Simulation summary

V3GeC (space group Cmcm) by TM -> density of states within about 0.2 eV of the Fermi energy 0.614 states/eV per atom
zirconium titanium nickel silicide ZrTi₂NiSi₄ (space group Pm) by PBEsol -> density of states within about 0.2 eV of the Fermi energy 0.580 states/eV per atom